{"formula": "CaCuCl3", "sg": "C2/c", "xc": "r²SCAN+rVV10", "mean Ca Bader volume [Å³]": 13.1, "mean Cu Bader volume [Å³]": 14.3, "mean Cl Bader volume [Å³]": 30.3}
{"formula": "Rb3GeF7", "sg": "R-3m", "xc": "HSE06", "calculated band-gap energy [eV]": 6.56}
{"formula": "C6H14Cl4N4", "sg": "Pnnm", "xc": "r²SCAN+rVV10", "average Bader charge of C [e]": 0.26, "average Bader charge of H [e]": 0.44, "average Bader charge of N [e]": -1.19, "average Bader charge of Cl [e]": -0.75}
{"formula": "GdRuGe", "sg": "Pnma", "xc": "r2SCAN", "shear modulus of elasticity [GPa]": 52.5, "E [GPa]": 138, "Poisson's ratio": 0.32, "crystallographic density Dx [g/cc]": 9.67, "B [GPa]": 126, "elastic anisotropy (universal index)": 0.28}
{"formula": "RbCuAm2S4", "sg": "Cmcm", "xc": "r2SCAN", "mean Rb Bader volume [Å³]": 26.3, "mean Cu Bader volume [Å³]": 13.4, "mean Am Bader volume [Å³]": 20.4, "mean S Bader volume [Å³]": 28.8}
{"formula": "Zr4PdPt", "sg": "Cmmm", "xc": "r2SCAN", "elastic constant C11 [GPa]": 212, "elastic constant C12 [GPa]": 112, "elastic constant C13 [GPa]": 112, "elastic constant C22 [GPa]": 162, "elastic constant C23 [GPa]": 111, "elastic constant C33 [GPa]": 212}
{"formula": "ordered Cs1.5Rb0.5NaBi", "sg": "P3m1", "xc": "r²SCAN+rVV10 shifted to the HSE06 gap", "refractive index at 589 nm (E ⊥ c)": 2.82, "real part of the refractive index for E ∥ c at 589 nm": 3.35}
{"formula": "La2Pt6SiB", "sg": "I4mm", "xc": "r2SCAN", "mean La Bader volume [Å³]": 18.9, "mean Pt Bader volume [Å³]": 20.9, "mean Si Bader volume [Å³]": 7.9, "mean B Bader volume [Å³]": 7.5}
{"formula": "ordered Ba0.5Sr0.5Ni2Sn", "sg": "P-6m2", "xc": "r2SCAN", "lightness (L*)": 75, "a*": -7, "CIELAB b*": 4, "CIE 1976 a,b chroma": 9}
{"formula": "TlCu2O2", "sg": "Imma", "xc": "r²SCAN shifted to the HSE06 gap", "calculated E_onset − Eg [eV]": 0.36, "E_onset (direct absorption, α = 10/μm) [eV]": 2.61, "absorption coefficient at 589 nm from direct transitions [per μm]": 0.00, "limiting efficiency of a 0.5-micrometre-thick solar cell based on the direct absorption spectrum [%]": 11.2}
{"formula": "SrCoN3", "sg": "C2/m", "xc": "r2SCAN", "electron DOS mass mde [m_e]": 7.3, "effective density of states for electrons at T = 300 K [cm^-3]": 4.9e+20, "energy offset of the next same-spin conduction band [eV]": 0.01, "hole mass [m_e]": 1.2, "density-of-states mass md* for holes [m_e]": 4.4, "VB effective density of states at 300 K [cm^-3]": 2.3e+20}
{"formula": "BaPd2Ge", "sg": "R-3m", "xc": "r2SCAN", "bare Drude plasma energy [eV]": 5.75, "unscreened plasma energy (minimum over polarisation directions) [eV]": 1.65, "lowest-energy plasmon [eV]": 9.88, "plasmonic figure of merit −ε′/ε″ at 633 nm": 0.01, "solar-weighted absorptance of an optically thick sample [%]": 41, "T_vis of a 10 nm film [%]": 40}
{"formula": "MgTiNi2Bi2", "sg": "I-42d", "xc": "r2SCAN", "pressure coefficient of the band gap dE_g/dP [meV/GPa]": 4.0, "calculated change in band gap per unit volumetric strain [eV]": -0.40, "calculated direct band gap deformation potential ∂Eg,dir/∂ln V [eV]": -0.01, "B [GPa]": 99.4}
{"formula": "Ba2Pd6P3", "sg": "P-62m", "xc": "r2SCAN", "atomic volume [A^3/atom]": 19.8}
{"formula": "ordered Mg0.75Cd0.25O", "sg": "Pmmm", "xc": "r²SCAN shifted to the HSE06 gap", "refractive index for 589 nm light polarised parallel to the a-axis": 1.84, "RI at 589 nm (along b)": 1.88, "real part of the refractive index for E ∥ c at 589 nm": 1.87}
{"formula": "Rb3LaBi2Te6", "sg": "C2/m", "xc": "r²SCAN+rVV10", "average Bader charge of Rb [e]": 0.77, "average Bader charge of La [e]": 1.76, "average Bader charge of Bi [e]": 0.91, "average Bader charge of Te [e]": -0.98}
{"formula": "germanium triphosphide (GeP3)", "sg": "Pmm2", "xc": "r2SCAN", "R(450 nm) [%]": 59, "R(550 nm) [%]": 60, "R(633 nm) [%]": 58, "R(650 nm) [%]": 58}
{"formula": "V3C2P", "sg": "P63/mmc", "xc": "r2SCAN", "average Bader charge of V [e]": 1.46, "average Bader charge of C [e]": -1.67, "average Bader charge of P [e]": -1.04}
{"formula": "Mg14GaSn", "sg": "Amm2", "xc": "r2SCAN", "lightness (L*)": 95, "a*": 0.00, "CIELAB b*": 0.00, "CIE 1976 a,b chroma": 0.00}
{"formula": "TlPbYBr6", "sg": "P-31c", "xc": "r²SCAN+rVV10 shifted to the HSE06 gap", "long-wavelength index of refraction": 2.00, "optical dielectric constant": 3.99, "n(589 nm)": 2.07, "long-wavelength Δn": 0.048, "birefringence Δn at 589 nm": 0.056, "Abbe no.": 18}
{"formula": "CrPd5Sb", "sg": "P4/mmm", "xc": "r²SCAN+SOC", "MAE per unit volume [MJ/m³]": -0.16, "magnetic anisotropy ΔE [meV per magnetic atom]": -0.12}
{"formula": "Ni2PuO6", "sg": "Pnnm", "xc": "r²SCAN+U", "calculated Eg (insulating spin channel) [eV]": 1.79}
{"formula": "C14H13N3O6", "sg": "P21", "xc": "r2SCAN", "Eg (r2SCAN, no SOC) [eV]": 2.20}
{"formula": "SrBiAlS4", "sg": "P21/m", "xc": "r²SCAN+rVV10", "shortest Al–S distance [Å]": 2.22, "shortest Bi–S distance [Å]": 2.70, "shortest Sr–S distance [Å]": 2.92}